Computed values

We ran harmonic transition-state theory on optB88-vdW//rev-vdW-DF2 on the reaction Ru(Me-amd)(CO)* → Ru(CO)* + Me-amd* on Al-terminated RuAl(100) (Me-amd: N,N'-dimethylacetamidinate) (remark: the same calculation in rev-vdW-DF2 missed its lab check on barriers; a lower minimum than the products' lies just after the saddle) and found that its log10 of the backward rate constant in s⁻¹ (300 °C, per site at unit coverages) is 5.2.

When Al(C2H5)2* → Al(C2H5)* + C2H5* on Al-terminated γ-TiAl(110) is calculated with harmonic transition-state theory on r2SCAN+rVV10//rev-vdW-DF2 (remark: the same calculation in rev-vdW-DF2 missed its lab check on barriers; no saddle, as the path falls straight to the products; the slab's lower magnetic state isn't used; a reactant or product has no intact minimum), the log10 of the backward rate constant in s⁻¹ (300 °C, per site at unit coverages) is 11.5.

When the reaction H2O* + O* → 2 OH* on Si-terminated MnP-type RhSi(011) (axes b < a < c) is calculated with harmonic transition-state theory on rev-vdW-DF2 (remark: this method missed its lab check on barriers; the barrier may be too low, as DFT didn't follow the whole path), the log10 of the backward rate constant in s⁻¹ (300 °C, per site at unit coverages) is -3.9.

When the reaction Ti(CH3)2Cl2* + H* → Ti(CH3)Cl2* + CH4* on Al-terminated Al3Ti(110) is calculated with harmonic transition-state theory on r2SCAN+rVV10//rev-vdW-DF2 (remark: the same calculation in rev-vdW-DF2 missed its lab check on barriers; may include the slab's own magnetism), the log10 of the backward rate constant in s⁻¹ (300 °C, per site at unit coverages) is -0.5.